With DFT (r2SCAN), we obtain for TaCoCuAl [F-43m] a magnetic moment of 0.00 μB per atom. With r²SCAN+rVV10, we obtain for Bi2Mg2Te5 [P-3m1] a magnetic moment of 0.00 μB per atom. Calculations on Lu4Cu3ZnSn4 [P-43m] with DFT (r2SCAN) yield a magnetic moment of 0.00 μB per atom. With DFT (r2SCAN), we obtain for CsBa2GeO4F [I4/mcm] a magnetic moment of 0.00 μB per atom. Calculations on NaInSb4 [Pnma] with DFT (r2SCAN) yield a magnetic moment of 0.00 μB per atom. With r²SCAN+rVV10, we obtain for CuMg2ScTe4 [I-42m] a magnetic moment of 0.00 μB per atom. Calculations on chalcopyrite CuFeSe2 with DFT (r2SCAN) yield a magnetic moment of 0.00 μB per atom. With DFT (r2SCAN), we obtain for Sr4CdSi7 [R3] a magnetic moment of 0.00 μB per atom. Calculations on Sc4CO3 [Pm-3m] with DFT (r2SCAN) yield a magnetic moment of 0.00 μB per atom. With r²SCANh, we obtain for Ti3O3F6·H2O [Cmm2] a magnetic moment of 0.00 μB per atom. With DFT (r2SCAN), we obtain for TiCoBi [F-43m] a magnetic moment of 0.00 μB per atom. Calculations on Sc3ZrN4 [I4/mmm] with DFT (r2SCAN) yield a magnetic moment of 0.00 μB per atom.